With PW91, we obtain for In3Ga5N8 in Pm (+1.5% biaxial strain in the (001) plane, other dimensions held) an energy relative to the unstrained cell of 6.124 meV/atom and a mean in-plane stress, positive in tension of 4.684 GPa.

Calculations on an isolated sheet of Pt2Se6Sn (strained +2% along both in-plane axes) with PET-MAD-S 1.6 (machine-learned potential) yield an energy relative to the unstrained cell of 8.880 meV/atom and a mean in-plane stress, positive in tension of 1.683 N/m.

With DFT (PBEsol), we obtain for an isolated sheet of PtSe2 (platinum diselenide) (uniaxially strained in-plane by +4%, normal to a shortest lattice vector, remaining dimensions unchanged) an energy relative to the unstrained cell of 14.10 meV/atom and a uniaxial stress, positive in tension of 2.884 N/m.

Calculations on tetragonal CdMg4O5 in I-4m2 (+0.8% (001) biaxial strain) with PET-OMat-S (machine-learned potential) yield an energy relative to the unstrained cell of 0.517 meV/atom and a mean in-plane stress, positive in tension of 0.777 GPa.

With r2SCAN+D3(BJ), we obtain for monoclinic Cl8TiZr in P2 (+1.5% biaxial (001) strain at constant perpendicular cell length) an energy relative to the unstrained cell of 0.761 meV/atom and a mean in-plane stress, positive in tension of 0.593 GPa.

With PET-OMat-S (machine-learned potential), we obtain for murashkoite (iron monophosphide) (-2% (001) biaxial strain) (remark: not the ground state) an energy relative to the unstrained cell of 11.38 meV/atom and a mean in-plane stress, positive in tension of -8.339 GPa.

Calculations on cubic NiO (nickel monoxide) in Fm-3m (-1.6% (110) biaxial strain) with rigid-ion Morse (force field) (remark: not the ground state) yield an energy relative to the unstrained cell of 5.890 meV/atom and a mean in-plane stress, positive in tension of -6.563 GPa.

Calculations on 15R-zinc(II) sulfide (applied [1-100]–[0001] shear of +1.12%) with PET-OMat-S (machine-learned potential) yield an energy relative to the unstrained cell of 0.249 meV/atom and a shear stress of 0.346 GPa.

With MACE-MPA-0 (machine-learned potential), we obtain for CdAgCu in Imma (+2% biaxial strain in the (010) plane, other dimensions held) an energy relative to the unstrained cell of 7.097 meV/atom and a mean in-plane stress, positive in tension of 3.070 GPa.

Calculations on CuPt-ordered AlAs2Ga (+1% (0001) biaxial strain) with DFT (PBE) yield an energy relative to the unstrained cell of 2.036 meV/atom and a mean in-plane stress, positive in tension of 1.430 GPa.

Calculations on GeBiSb3Te7 in P3m1 (-1.2% biaxial strain in the (0001) plane) with rev-vdW-DF2 yield an energy relative to the unstrained cell of 2.044 meV/atom and a mean in-plane stress, positive in tension of -0.856 GPa.

Calculations on orthorhombic Ca3N4SrZn2 in Amm2 (+1.5% (001) biaxial strain) with SevenNet-0 (machine-learned potential) yield an energy relative to the unstrained cell of 2.901 meV/atom and a mean in-plane stress, positive in tension of 1.759 GPa.

Calculations on tetragonal GeHf2O8Si in I-4 (+1.2% (110) biaxial strain) with MACE-MPA-0 (machine-learned potential) yield an energy relative to the unstrained cell of 3.300 meV/atom and a mean in-plane stress, positive in tension of 4.228 GPa.

Calculations on orthorhombic Co3NiSi8 in Cmmm (+1% (010) biaxial strain) with PET-OMAD-S (machine-learned potential) yield an energy relative to the unstrained cell of 1.925 meV/atom and a mean in-plane stress, positive in tension of 2.518 GPa.

Calculations on monoclinic O5SnW in Cc (-3% [010] uniaxial strain, lateral dimensions fixed) with DFT (PBEsol) yield an energy relative to the unstrained cell of 6.412 meV/atom and a uniaxial stress, positive in tension of -5.536 GPa.

With DFT (PBEsol), we obtain for cubic perovskite barium titanium oxide (uniaxially strained by +1% along [110]) an energy relative to the unstrained cell of 1.139 meV/atom and a uniaxial stress, positive in tension of 2.869 GPa.

Calculations on Sc2GaAlN4 in P3m1 (-0.8% biaxial strain in the (0001) plane) with DFT (PBEsol) yield an energy relative to the unstrained cell of 1.300 meV/atom and a mean in-plane stress, positive in tension of -2.097 GPa.

With PET-OMat-S (machine-learned potential), we obtain for monoclinic AlMgMo4 in C2/m (-1.2% (001) biaxial strain) an energy relative to the unstrained cell of 3.138 meV/atom and a mean in-plane stress, positive in tension of -2.582 GPa.

Calculations on trigonal Bi4GeTe7 in P-3m1 (+3% biaxial (0001) strain at constant perpendicular cell length) with GFN1-xTB (tight binding) yield an energy relative to the unstrained cell of 17.80 meV/atom and a mean in-plane stress, positive in tension of 2.998 GPa.

Calculations on tetragonal Cd3SeTe2 in I-4m2 (+1.6% (001) biaxial strain) with bond-order (force field) yield an energy relative to the unstrained cell of 2.703 meV/atom and a mean in-plane stress, positive in tension of 0.844 GPa.

With DFT (PBEsol), we obtain for a sheet of C (+0.8% biaxial strain in its plane) an energy relative to the unstrained cell of 3.843 meV/atom and a mean in-plane stress, positive in tension of 3.244 N/m.

With MACE-MPA-0 (machine-learned potential), we obtain for monoclinic TiSiO4 (titanium orthosilicate) in P2 (+1.5% (100) biaxial strain) an energy relative to the unstrained cell of 1.108 meV/atom and a mean in-plane stress, positive in tension of 0.714 GPa.

Calculations on trigonal Cs2I6MnNi in P-3m1 (uniaxially strained by -2.4% along [1-100]) with PET-OMat-S (machine-learned potential) yield an energy relative to the unstrained cell of 0.844 meV/atom and a uniaxial stress, positive in tension of -0.334 GPa.

Calculations on hexagonal MoN2Zr in P-6m2 (applied [1-100]–[11-20] shear of +1.5%) with PET-MAD-S 1.6 (machine-learned potential) yield an energy relative to the unstrained cell of 0.916 meV/atom and a shear stress of 1.870 GPa.